Simulation summary

compound	symmetry	system	method	mean nearest-neighbor separation [Å]	slab thickness d between the centres of the outermost atoms [Å]	closest atom–atom distance [Å]
(11-20)-oriented AgIr2Mg6 surface	P-3m1, No. 164	9.1-Å-thick slab	r²SCAN	2.664	7.432	2.540
(101)-oriented Al2Rh3Fe surface	P4/mmm, No. 123	8.4-Å-thick slab	r²SCAN	2.492	7.197	2.435
(11-20)-oriented AlHf2N surface	R-3m, No. 166	6.3-Å-thick slab	r²SCAN	2.314	4.787	2.091
(110)-oriented Pd2La2O5 surface	P42/m, No. 84	9.4-Å-thick slab	HSE	2.121	8.165	1.995
(11-20)-oriented Mg5CaP4 surface	P-3m1, No. 164	4.2-Å-thick slab	HSE	2.535	2.197	2.482
Au5Ag2Al	Pbam	(100) surface, 5.6 Å film	GGA-PBEsol	2.634	4.366	2.535
Ti8Zn	I4/mmm	(001) surface, 7.8 Å film	r²SCAN	2.728	5.872	2.710
(11-20)-oriented LaLuO2 surface	R-3m, No. 166	10.1-Å-thick slab	r²SCAN	2.319	8.704	2.154